formula; space group; theory; density of electronic states g(E) within roughly 0.4 eV on either side of the Fermi level [states/eV per atom]
Al3CoNi2; P-3m1; DFT-PBEsol; 0.580